DFT results

* Si(111)-H surface (one H on each top Si atom) at an adsorbed HCl coverage of 5.2 per nm², 1.15 nm² cell: r2SCAN+rVV10 (remark: a rebuilt layer, which a real surface needn't reach; this method missed its lab check on level shifts) ΔE<sub>vac</sub> vs. the unmodified surface (referenced to the potential deep in the slab) 0.63 eV
* otherwise bare amorphous HfO<sub>2</sub> slab carrying 7.5 adsorbed HCl per nm², 1.20 nm² cell: rev-vdW-DF2//r2SCAN+rVV10 (remark: a rebuilt layer, which a real surface needn't reach; one patch of a glass that a learned potential made) ΔE<sub>vac</sub> vs. the unmodified surface (referenced to the potential deep in the slab) -0.32 eV
* β-Si<sub>3</sub>N<sub>4</sub>(0001) with 6.0 NH<sub>2</sub> and 6.0 NH per nm², after adsorbing 2.7 HCl per nm², 1.50 nm² cell: RPBE//r2SCAN+rVV10 ΔE<sub>vac</sub> vs. the unmodified surface (referenced to the potential deep in the slab) 1.29 eV